With harmonic transition-state theory on optB88-vdW//rev-vdW-DF2, we obtain for the reaction Ir(EtCp)(chd)* + O* → Ir(cyclo[C(CH2CH2)CHCHCHCH])(chd)* + OH* on Ir(100) (chd: 1,3-cyclohexadiene) (remark: the same calculation in rev-vdW-DF2 missed its lab check on barriers; an adsorbate's ring lies on the surface, and has nearly left its metal) a log10 of the reverse rate coefficient in s⁻¹ per surface site at 300 °C, for unit coverages of the reacting species of -30.0.
With harmonic transition-state theory on optB88-vdW//rev-vdW-DF2, we obtain for SiCl$_2$I$_2$* → SiClI$_2$* + Cl* on Si/Ti-terminated Ti$_5$Si$_3$(0001) (remark: the same calculation in rev-vdW-DF2 missed its lab check on barriers; the program warned about an electronic state; it probably has a faster way to split; only an estimate, as no saddle converged; a reactant or product has no intact minimum) a log10 of the reverse rate coefficient in s⁻¹ per surface site at 300 °C, for unit coverages of the reacting species of -6.8.
With harmonic transition-state theory on rev-vdW-DF2, we obtain for the reaction Ru(C2H5)Cp(CO)2* + O* → Ru(C2H5)Cp(CO)* + CO2* on Ru(10-11) (remark: this method missed its lab check on barriers; a bond is so stretched that an adsorbate may be little more than its pieces; the saddle is only one stage's, and another may be higher; the barrier may be far too high, as the path may not begin at the reactant's lowest pose; DFT didn't follow the whole path) a log10 of the reverse rate coefficient in s⁻¹ per surface site at 300 °C, for unit coverages of the reacting species of -2.8.
With harmonic transition-state theory on RPBE//rev-vdW-DF2, we obtain for the reaction CH3CH2OH* → CH3CH2O* + H* on Mo(110) precovered with 2.3 acac per nm² (1.75 nm² cell, acac: acetylacetonate) (remark: the layer has a lower arrangement that the search missed; the barrier may be too high, as the path starts above the reactants' lowest state) a log10 of the reverse rate coefficient in s⁻¹ per surface site at 300 °C, for unit coverages of the reacting species of -1.9.
Calculations on the reaction SiBr3CH3* → SiBr3* + CH3* on Si-terminated ZrSi2(021) (axes c < a < b) with harmonic transition-state theory on RPBE//rev-vdW-DF2 (remark: only an estimate, as no saddle converged; further bonds break past the saddle) yield a log10 of the reverse rate coefficient in s⁻¹ per surface site at 300 °C, for unit coverages of the reacting species of -8.9 and a log10 of the reactive sticking probability at 300 °C of -22.8.
With harmonic transition-state theory on RPBE//rev-vdW-DF2, we obtain for the reaction TiCp2* → Ti(Cp)* + (Cp)* on Si/Ti-terminated C54-TiSi2(131) (axes a < b < c) a log10 of the reverse rate coefficient in s⁻¹ per surface site at 300 °C, for unit coverages of the reacting species of 3.2.
With harmonic transition-state theory on r²SCAN+rVV10//rev-vdW-DF2, we obtain for the reaction Hf(NH3)Cp2Cl2* → Hf(HCl)(NH2)Cp2Cl* on Hf/N-terminated HfN(100) (remark: the same calculation in rev-vdW-DF2 missed its lab check on barriers; an adsorbate's ring lies on the surface, and has nearly left its metal; the barrier may be far too high, as the path may not begin at the reactant's lowest pose; only an estimate, as no saddle converged) a log10(k$_{rev}$/s⁻¹) at 300 °C of -8.8.
Calculations on the reaction SiCl4* → SiCl3* + Cl* on Si-terminated PtSi(011) (axes b < a < c) precovered with 5.1 Cl per nm² (1.58 nm² cell) with harmonic transition-state theory on r²SCAN+rVV10//rev-vdW-DF2 (remark: the same calculation in rev-vdW-DF2 missed its lab check on clean surfaces' barriers; the surface itself rearranges; the layer rearranges into a higher form than its reference, and a lower one may exist; the barrier may be too high, as the path starts above the reactants' lowest state) yield a log10 of the reverse rate coefficient in s⁻¹ per surface site at 300 °C, for unit coverages of the reacting species of 5.6.
With harmonic transition-state theory on RPBE//rev-vdW-DF2, we obtain for the reaction HI* → H* + I* on Al/Ir-terminated IrAl(110) precovered with 4.9 I per nm² (1.02 nm² cell) a log10 of the reverse rate coefficient in s⁻¹ per surface site at 300 °C, for unit coverages of the reacting species of 4.0.
With harmonic transition-state theory on optB88-vdW//rev-vdW-DF2, we obtain for Al(CH$_3$)$_2$* → Al(CH$_3$)* + CH$_3$* on the Al/Co-terminated CoAl(110) surface with 14.3 preadsorbed Al atoms/nm² (0.91 nm² cell) (remark: the same calculation in rev-vdW-DF2 missed its lab check on clean surfaces' barriers; no saddle, as the path falls straight to the products) a log10 of the reverse rate coefficient in s⁻¹ per surface site at 300 °C, for unit coverages of the reacting species of 3.4.
Calculations on the reaction CuI* → Cu* + I* on Al-terminated θ-CuAl2(001) precovered with 6.8 CH3 per nm² (1.46 nm² cell) with harmonic transition-state theory on RPBE//rev-vdW-DF2 (remark: the surface itself rearranges; the layer rearranges into a higher form than its reference, and a lower one may exist; an adsorbed atom has sunk below the surface; no saddle, as the path falls straight to the products) yield a log10 of the reverse rate coefficient in s⁻¹ per surface site at 300 °C, for unit coverages of the reacting species of 10.3.
With harmonic transition-state theory on r²SCAN+rVV10//rev-vdW-DF2, we obtain for the splitting of adsorbed CH$_3$CH(CH$_2$)CH$_3$ into adsorbed CH$_3$C(CH$_2$)CH$_3$ and one hydrogen adatom on Al-terminated Al$_3$Ta(110) with aluminum predeposited at an areal density of 17.2 atoms/nm² (1.4 nm² cell) (remark: the same calculation in rev-vdW-DF2 missed its lab check on clean surfaces' barriers) a log10 of the reverse rate coefficient in s⁻¹ per surface site at 300 °C, for unit coverages of the reacting species of 7.3.
Calculations on SiH$_4$* → SiH$_3$* + H* on I-precovered, Si-terminated NbSi$_2$(10$\bar{1}$2) (5.2 I/nm²) (1.53 nm² cell) with harmonic transition-state theory on optB88-vdW//rev-vdW-DF2 (remark: the same calculation in rev-vdW-DF2 missed its lab check on clean surfaces' barriers; the layer rearranges into a higher form than its reference, and a lower one may exist; an adsorbed state may be short-lived; the surface itself rearranges) yield a log10 of the reverse rate coefficient in s⁻¹ per surface site at 300 °C, for unit coverages of the reacting species of 5.2.
With harmonic transition-state theory on r²SCAN+rVV10//rev-vdW-DF2, we obtain for the reaction ScCp2* + AlH(CH3)2Cl* → ScHCp2* + Al(CH3)2Cl* on Al/Sc-terminated Al3Sc(111) (remark: the same calculation in rev-vdW-DF2 missed its lab check on barriers; an adsorbate's ring lies on the surface, and has nearly left its metal; the saddle is only one stage's, and another may be higher; DFT didn't follow the whole path) a log10 of the reverse rate coefficient in s⁻¹ per surface site at 300 °C, for unit coverages of the reacting species of 2.1.
With harmonic transition-state theory on rev-vdW-DF2, we obtain for Si$_3$H$_8$* → SiH$_3$SiH$_2$SiH$_2$* + H* on Ni-precovered, Si-terminated NiSi$_2$(111) (15.6 Ni/nm²) (1.15 nm² cell) (remark: this method missed its lab check on clean surfaces' barriers; an adsorbate has partly split; an adsorbed state may be short-lived) a log10 of the reverse rate coefficient in s⁻¹ per surface site at 300 °C, for unit coverages of the reacting species of 7.3.
Calculations on dissociation of adsorbed SiH$_3$Cl into SiH$_3$* and Cl* on the Ru/Si-terminated (110) surface of CsCl-type RuSi at an extra Si precoverage of 14.4 nm⁻² (0.97 nm² cell) with harmonic transition-state theory on rev-vdW-DF2 (remark: this method missed its lab check on clean surfaces' barriers; the surface itself rearranges) yield a log10 of the reverse rate coefficient in s⁻¹ per surface site at 300 °C, for unit coverages of the reacting species of -0.1.
Calculations on the reaction Al(CH3)3* → Al(CH3)2* + CH3* on Al/Ni-terminated NiAl(110) precovered with 3.0 (EtCp) per nm² (1.64 nm² cell) with harmonic transition-state theory on rev-vdW-DF2 (remark: this method missed its lab check on clean surfaces' barriers; the saddle has no imaginary mode on a rigid slab; the layer rearranges into a higher form than its reference, and a lower one may exist) yield a log10 of the reverse rate coefficient in s⁻¹ per surface site at 300 °C, for unit coverages of the reacting species of 10.6.
Calculations on the elementary step CH$_3$CH$_2$I* → CH$_2$CH$_2$I* + H* on CH$_2$CHCH$_2$-covered Rh(111) with 3.0 preadsorbed CH$_2$CHCH$_2$ per nm² (1.01 nm² cell) with harmonic transition-state theory on r²SCAN+rVV10//rev-vdW-DF2 (remark: the same calculation in rev-vdW-DF2 missed its lab check on clean surfaces' barriers; the layer rearranges into a higher form than its reference, and a lower one may exist; an adsorbed state may be short-lived; the slab's lower magnetic state isn't used) yield a log10 of the reverse rate coefficient in s⁻¹ per surface site at 300 °C, for unit coverages of the reacting species of 6.3.
Calculations on the reaction Al(N(CH3)2)2(Cp)* → Al(N(CH3)2)(Cp)* + N(CH3)2* on Al/Cu-terminated η2-CuAl(001) (axes b < c < a) with harmonic transition-state theory on optB88-vdW//rev-vdW-DF2 (remark: the same calculation in rev-vdW-DF2 missed its lab check on barriers) yield a log10 of the reverse rate coefficient in s⁻¹ per surface site at 300 °C, for unit coverages of the reacting species of 8.3 and a log10 of the reactive sticking probability at 300 °C of 0.0.
Calculations on the elementary step Si$_3$H$_8$(ads) → SiH$_3$SiH$_2$SiH$_2$(ads) + H(ads) on CH$_2$CHCH$_2$-precovered (2.9 nm⁻²) δ-Ni$_2$Si(100) with Ni termination, indexed in the b < a < c setting (1.05 nm² cell) with harmonic transition-state theory on optB88-vdW//rev-vdW-DF2 (remark: the same calculation in rev-vdW-DF2 missed its lab check on clean surfaces' barriers; the layer rearranges into a higher form than its reference, and a lower one may exist; an adsorbate has partly split) yield a log10 of the reverse rate coefficient in s⁻¹ per surface site at 300 °C, for unit coverages of the reacting species of 9.4.
With harmonic transition-state theory on r²SCAN+rVV10//rev-vdW-DF2, we obtain for SiH$_2$I$_2$* → SiHI$_2$* + H* on Br-precovered, Si-terminated Mo$_3$Si(110) (7.4 Br/nm²) (1.35 nm² cell) (remark: the same calculation in rev-vdW-DF2 missed its lab check on clean surfaces' barriers; the layer rearranges into a higher form than its reference, and a lower one may exist; an adsorbed state may be short-lived; only an estimate, as no saddle converged) a log10 of the reverse rate coefficient in s⁻¹ per surface site at 300 °C, for unit coverages of the reacting species of 11.4.
Calculations on the dissociation of adsorbed SiBr$_2$Cl$_2$ to adsorbed SiBr$_2$Cl and Cl on Sc/Si-terminated ScSi(010) (unit cell with c < a < b) with harmonic transition-state theory on rev-vdW-DF2 (remark: this method missed its lab check on barriers; it probably has a faster way to split; only an estimate, as no saddle converged; a reactant or product has no intact minimum) yield a log10 of the reverse rate coefficient in s⁻¹ per surface site at 300 °C, for unit coverages of the reacting species of -22.4.
With harmonic transition-state theory on RPBE//rev-vdW-DF2, we obtain for the fragmentation of surface-bound Si$_3$H$_8$ into SiH$_3$SiH$_2$ and SiH$_3$ adsorbates on Si-terminated TaSi$_2$(10$\bar{1}$2) after preadsorption of 7.9 × 10¹⁴ Br atoms/cm² (1.53 nm² cell) (remark: the surface itself rearranges; an adsorbed state may be short-lived; the layer has a lower arrangement that the search missed; the layer rearranges into a higher form than its reference, and a lower one may exist; may include a further rebuilding of the surface; only an estimate, as no saddle converged) a log10 of the reverse rate coefficient in s⁻¹ per surface site at 300 °C, for unit coverages of the reacting species of 3.0.
Calculations on the reaction Al(EtCp)I2* → AlI2* + (EtCp)* on Al-terminated Ni2Al3(10-11) with harmonic transition-state theory on rev-vdW-DF2 (remark: this method missed its lab check on barriers) yield a log10 of the reverse rate coefficient in s⁻¹ per surface site at 300 °C, for unit coverages of the reacting species of 5.9 and a log10 of the reactive sticking probability at 300 °C of 0.0.